DFT results

BO adsorbed on Mo(111) by rev-vdW-DF2 -> shortest interfacial B–Mo bond, adsorbate B to surface Mo 2.28 Å, shortest interfacial O–Mo bond, adsorbate O to surface Mo 2.38 Å, adsorbate B–O bond length 1.39 Å